formula  symmetry  system  theory  remark  result
bare (010) face of beta-Ga2O3  -  Al atom (in C4H10AlO; bonded to C and O, and to 3 O of the surface) of reacted AlMe2(OiPr) (split into C4H10AlO (on Ga and O) and CH3 (on Ga)), at a coverage of 0.73/nm²  r2SCAN on r2SCAN+rVV10 geometries  the surface is metastable, as it has a lower form; other products may be lower  Bader effective charge of aluminum in the ground state 2.42 e; Bader atomic charge q(Al) in the core-hole final state, hole charge counted 2.72 e; Bader electron gain ΔN of the adsorbate in response to core ionization (overestimates the transferred charge) 0.31
a-In–Ga–Zn–O with cation ratio In:Ga:Zn = 2:1:3  -  In atom (with a share of the trapped electrons; neighbours O at 2.16, 2.20, 2.25 and 2.29 Å; nearest metal Ga at 2.70 Å; 5.56 Å from the defect) at an O vacancy holding one H (charge -1; as H on metal; the missing O was bonded to 2 In, 1 Ga and 1 Zn; nearest metals In at 2.0 Å, In at 2.2 Å, Zn at 2.5 Å, Ga at 3.0 Å and Zn at 3.1 Å)  LAK ΔSCF on r2SCAN geometries  not checked against measurements; a learned potential made the glass; metals trap two of the electrons, and in HSE06 such forms are almost never as stable as charge +1; without the cell's charged background, about 0.2 eV higher per unit of positive charge  In 3d core-level binding energy shift relative to the In average in the defect-free film -0.35 eV
a-In–Ga–Zn–O with cation ratio In:Ga:Zn = 10:1:1  -  O atom (bonded to 4 In; 3.42 Å from the defect) at interstitial H (charge -1; as a hydroxyl; nearest metals In at 2.5 Å, In at 2.7 Å, In at 2.8 Å, Ga at 2.8 Å and Ga at 2.9 Å)  r2SCAN  such values missed their lab check; a learned potential made the glass; it may ionize in a larger cell; metals trap two of the electrons, and in HSE06 such forms are almost never as stable as charge +1  oxygen-17 quadrupolar coupling C_Q 2.65 MHz; η_Q 0.66
aqueous cleavage of the In-N bond of In(OH)F(H2O)-NHIn(OH)2(H2O) (a cluster model of InN) by H2O2 (keeping its O-O bond)  -  3 additional explicit H₂O, etchant at 1 mol L⁻¹, path starting with binding of the new group at the metal center  B3LYP-D4/C-PCM  this method missed its lab check; the metal has fewer neighbors than in many solids, so may react far more easily than its film; the metal may hold too few waters; ωB97M-V's barriers on metals are below measured ones; forms with a further bridge, which can be much lower, were left out  ΔG at 25 °C from the lower to the upper of the two points defining the ωB97M-V barrier 63.4 kJ mol⁻¹
second intermediate of the SiF3–NHCH3 cluster (modelling SiCN) during hydrolytic cleavage of its Si–N bond in water  -  3 further explicit waters, in pure water, associative path; at this point: adduct  ωB97M-V/SMD//B3LYP-D4  -  Si-N WBO (bond to leaving group) 0.74; intrinsic atomic orbital (IAO) charge on the Si center 1.96 e; IAO charge on the leaving N -0.86 e; Wiberg bond index of the newly formed Si–O bond 0.65
wurtzite-phase ZnO(0001) ALD starting surface with 5.6 bridging hydroxyls (OH) per nm²  -  reaction O-GaEt2* + H2O → O-GaEt(OH)* + C2H6 (co-reactant's ligand exchange; following O-H* + GaEt3 → O-GaEt2* + C2H6; the grafted Ga is bonded to one O and one OH of the surface), 1.08 nm² slab cell  HSE06-D3(BJ)//r2SCAN+rVV10  r2SCAN+rVV10 missed its lab check on barriers; a higher saddle may lie on the way; the barrier may be largely the molecule's release from another site; the polar slab has an unscreened field; the saddle covers only a later part of the step; the saddle covers only part of the step  reverse barrier from the adsorbed products 1.49 eV
ordered Hf0.5Zr0.5O2  P-1, No. 2  Re_Zr, chemically ordered alloy  G0W0@r2SCAN + r2SCAN relaxation energies  spin-orbit coupling matters here, and is left out; less sure for a partly filled d or f shell; a charge may not be stable; the host's gap may be too narrow; not converged with the cell's size; not checked against measurements  (-2/-3) level relative to the valence band maximum 4.85 eV
amorphous SiO2 with a surface OH density of 4.1 nm⁻²  -  band of the O-H stretch of hydrogen-bonded OH bonded to Si (the 3rd highest in wavenumber of 3 such; one mode per cell) at the reacting site after the step O-H* + SiMe3(NC4H8) → O-SiMe2(NC4H8)* + CH4, lateral cell size 1.5 nm²  rev-vdW-DF2  not checked against measurements; one small patch, and a learned potential made the glass; the product may have lower forms  I_IR per cell (E ⊥ surface) 240 km/mol
reaction Al(iPr-amd)(C2H5)* → Al(iPr-amd)* + C2H5* on Al-terminated NiAl(100)  -  iPr-amd: N,N'-diisopropylacetamidinate  harmonic transition-state theory on RPBE//rev-vdW-DF2  the barrier may be far too high, as the top wasn't joined to the reactant; no saddle, as the path falls straight to the products  log10(k_f/s⁻¹) at 200 °C 12.7; log10(k_f/s⁻¹) at 300 °C 13.1; log10(k_f/s⁻¹) at 400 °C 13.1; 300 °C reverse rate constant per site at unit coverages, log10(k/s⁻¹) 12.2
H-decorated MoS2 single layer, 1.4 H adatoms per nm²  -  removal of one surface atom as H2S(g), lateral cell area of 1.40 nm²  RPBE//r2SCAN+rVV10  not checked against measurements; an upper bound  lowest removal energy found among the sites, with any ligands supplied by the surface -0.77 eV
MoO2Br2(ads) → MoO2Br(ads) + Br(ads) on Si-terminated tetragonal MoSi2(112), N(CH3)2-precovered at 4.0 nm⁻²  -  simulation cell of 1.24 nm² in the surface plane  r2SCAN+rVV10//rev-vdW-DF2  the same calculation in rev-vdW-DF2 missed its lab check on clean surfaces' barriers; the saddle has no imaginary mode on a rigid slab; the surface itself rearranges; any barrier to entering the layer is left out  transition-state level on the energy profile, with the gas-phase reactant as zero -2.85 eV
the reaction TaHCp2(NH)* → TaCp2(NH)* + H* on N-terminated ε-TaN(10-11)  -  -  harmonic transition-state theory on rev-vdW-DF2  this method missed its lab check on barriers  log10(k_f/s⁻¹) at 200 °C 12.1; log10(k_f/s⁻¹) at 300 °C 12.4; log10(k_f/s⁻¹) at 400 °C 12.5; 300 °C reverse rate constant per site at unit coverages, log10(k/s⁻¹) 8.0
subsurface interstitial N under the Ru(10-10) surface  -  the most weakly bound atom of an adsorbed layer of 10.1 N atoms/nm² (7 per cell), with the others left on the surface, most stable site 2.15 to 4.3 Å deep  BEEF-vdW on rescaled rev-vdW-DF2 geometries  the same calculation in rev-vdW-DF2 missed its lab check on pure metals; reference state: metastable, as a structure with two adatoms bonded lies lower  energy with respect to surface-adsorbed N 1.56 eV
sinoite (Si2N2O)  -  F_O–P_Si complex, spin-1/2 center with charge -1 and roughly C1 symmetry  PBEsol on HSE06 geometries  this charge is never the stable one  total spin population on the F atoms 0.00 electrons; total spin population on the N atoms 0.28 electrons; total spin population on the O atoms 0.09 electrons; total spin population on the P atoms 0.41 electrons; total spin population on the Si atoms 0.22 electrons
protonolysis reaction WCl4F(g) + HF(g) → WCl3F2(g) + HCl(g)  -  -  PBE0-D3(BJ)//ωB97X-D3(BJ)  the same calculation in ωB97M-V missed its lab check on transition metals' reaction enthalpies; strong spin-orbit coupling is left out  ΔH of reaction at 298 K -8.5 kJ mol⁻¹
wurtzite AlN  P6_3mc, No. 186  vanadium substitutional on Al, charge +1, spin 1/2, about Cs symmetry, nucleus: Al with 4 N at 1.87 to 1.92 Å, 3.15 Å from the atom with the most spin, mean of 2 alike  HSE06  sensitive to the k-mesh; the isotropic part lacks core polarization  isotropic ²⁷Al HFCC 12.3 MHz; ²⁷Al dipolar hyperfine coupling b (A_∥ = a_iso + 2b) 1.27 MHz
Si3N4 on the polar faces of Al0.25Ga0.75N  -  N atom (bonded to 4 Si at 1.69 to 1.85 Å; 4.3 Å from the defect's centre; 3.4 Å into the amorphous Si3N4 from the interface at the N face (000-1) of Al0.25Ga0.75N) at an N vacancy (charge +3; 0.8 Å into the Al0.25Ga0.75N from the interface at the N face (000-1) of Al0.25Ga0.75N) in a stack  r2SCAN ΔSCF on HSE06 geometries  atoms' shifts narrowly missed their lab check; one small model of the interface; includes this model's interface dipole  N 1s core-level shift (CLS) from the mean binding energy inside the Al0.25Ga0.75N in the absence of the defect 1.84 eV
ZrF4(100) in the β phase  -  ligand transfer F* + HCOOH → HCOO* + HF, which hands HCOO to a top Zr atom (originally bonded to 6 F), lateral cell area of 1.54 nm²  HSE06-D3(BJ)//r2SCAN+rVV10  not checked against measurements; the product has a lower form  E_rxn, isolated reactants to isolated products 0.49 eV; reaction energy of the product desorption step 0.65 eV
O out-diffusion at the Ti(0001) surface  -  1.9 × 10¹⁴ O atoms/cm², migration from the most favorable site 2.15–4.3 Å deep to the most favorable one no deeper than 2.15 Å  rev-vdW-DF2 + harmonic transition-state theory  this method missed its lab check; magnetic, but relaxed without spin; a lower route may have been missed  log10 k (k in s⁻¹) at 200 °C -9.6; log10 k (k in s⁻¹) at 300 °C -5.7; log10 k (k in s⁻¹) at 400 °C -2.9
alpha-Al2O3  -  C_O–Zn_Al complex, charge +2, spin 1/2, about C1 symmetry, nucleus: Zn with 3 O at 1.85 to 2.13 Å and 1 C at 2.11 Å, part of the defect, 2.11 Å from the atom with the most spin  r2SCAN on HSE06 geometries  the isotropic part lacks core polarization  isotropic hyperfine coupling constant of ⁶⁷Zn 44.6 MHz; b(⁶⁷Zn) (hyperfine convention A∥ = a + 2b) 5.01 MHz
cubic ordered In0.25Al0.75P  P-43m, No. 215  Na_Al, chemically ordered alloy  r2SCAN with HSE06 band edges + a polaron self-interaction correction  a charge may not be stable; such peaks were too low in GaN  vertical emission energy for radiative electron capture by the -1 state 0.95 eV
a bilayer of α-In2Se3-type In2Te3 (fourfold side down) in AbBcA CaAbC stacking  -  sites lettered from the bottom, anions in capitals  HSE06 on r2SCAN+rVV10 geometries  not checked against measurements; a layer's own planes slip at some shifts, so it may keep its form only by symmetry  computed bandgap energy 0.34 eV
glassy La2Si2O7  -  reaction Si-O + H2S → Si-SH + H-O of one molecule with one Si-O bond, for one 1.61 Å Si–O bond chosen for a low-energy transition state, attacked Si bonded to 4 O, leaving O bonded to 1 Si and 2 La at 99° and 109° to that bond  r2SCAN+rVV10  barely checked against measurements; a learned potential made the glass; other bonds change too; probably about 0.2 eV too low, to judge by coupled cluster on molecules; the search is unsure in glasses with a metal; includes the molecule's move from another atom, where it may react more easily; the attacked bond doesn't fully break  barrier height from the molecule's lowest-energy configuration adjacent to the bond 0.50 eV
an extra Hf atom in amorphous Ru80P20  -  relaxed from the largest voids, mean over sites  PBEsol on r2SCAN geometries  the same calculation in r2SCAN missed its lab check; a learned potential made the glass; other atoms move most in some hops; single hops understate the barrier to diffusion  minimum migration energy for one hop 2.09 eV